Computed values

r²SCAN+rVV10 run on amorphous WO3 with 4.1 OH/nm² (model of the native oxide on W), reaction C4H9S* + H2 → BuSH + H* at a full inhibitor layer of butanethiol (bound by BuSH + OH* → C4H9S* + H2O; 4.1 per nm²), 1.46 nm² supercell (remark: one patch of a glass that a learned potential made) finished: QTAIM charge of the reacting W atom at the transition state = 2.92 e, QTAIM charge of the reacting S atom at the transition state = -0.29 e
HISS run on chlorine substituting for oxygen in amorphous InGaZnO4 with a low density of 5.53 g/cm³, where the host O had bonds of 1.87 Å to Ga and 2.11, 2.24 and 2.42 Å to In, Fermi level at the bottom of the conduction band, with respect to 1/2 Cl2 and 1/2 O2 (remark: a learned potential made the glass; not checked against measurements; one site in one model) finished: formation energy of the defect in the -1 charge state = 3.64 eV
HSE06 on r²SCAN geometries run on In-Ga-Zn oxide (amorphous, 1:1:2 metal atomic ratio), O atom (bonded to 1 Ga and 3 Zn; 2.72 Å from the defect) at an O vacancy (charge +2; the missing O was bonded to 2 In and 2 Zn; nearest metals Zn at 1.7 Å, In at 2.6 Å, Ga at 3.0 Å, Zn at 3.1 Å and Zn at 3.2 Å) (remark: such values missed their lab check; a learned potential made the glass; includes a lasting rearrangement of the glass; the sign means little, as η is near 1) finished: nuclear quadrupole coupling constant C_Q of ¹⁷O = -2.28 MHz
HSE06 (partly with r²SCAN force constants) + T-matrix and Boltzmann transport run on 3C-SiC (space group F-43m), Sc on C's site, charge +3, Sc relaxed off the site, like an interstitial beside a vacancy, no free-carrier scattering, 1e20 defects/cm³ (remark: the same calculation in r2SCAN missed its lab check on dopants that give free carriers; the defect's scattering is probably a little low; from a small supercell, whose images affect the defect strongly; rough, as an atom is too loosely held to be harmonic) finished: κ_L at 200 K = 171 W m-1 K-1, κ_L at 400 K = 119 W m-1 K-1, κ_L at 600 K = 93.4 W m-1 K-1
hybrid DFT (HSE06) run on arsenic triselenide (space group #12), Si at the As position (Si(As)), Wyckoff position 4i, 6-fold coordinated by Se at 2.68 Å on average, Δμ_i = 0 for all elements (elemental references) (remark: not checked against measurements) finished: ΔH_f (E_F = E_VBM + E_g/2) = -0.61 eV, q minimizing the formation energy E_f(q) at E_F = E_g/2 above the VBM = 1 e, energy of formation for net charge +1 with the electron chemical potential at the VBM = -1.12 eV, energy of formation for net charge 0 with the electron chemical potential at the VBM = -0.12 eV
RPBE//rev-vdW-DF2 run on SiF2CH3* on Si-terminated Mo3Si(110) (remark: the same calculation in rev-vdW-DF2 missed its lab check) finished: ΔE_f [CH4(g)/SiH4(g)/HF(g)/H2(g) reference] = -2.11 eV
rev-vdW-DF2 run on reaction CoCp(CO)* → Co(Cp)* + CO* on Si-terminated CoSi2(111) (remark: this method missed its lab check) finished: transition-state energy relative to the adsorbed reactant = 0.52 eV
DFT-PBEsol run on anatase cell of 16 TiO2 units with 2 Sc and 1 W occupying Ti positions, most stable configuration found, fully relaxed cell, C2 symmetry (remark: not checked against measurements; functionals give different space groups) finished: wavenumber of the lowest-lying optic mode at the Brillouin-zone centre (48-atom cell, no LO–TO splitting) = 38 cm-1, frequency of the highest zone-center optical mode (48 atoms per cell, no LO/TO splitting) = 888 cm-1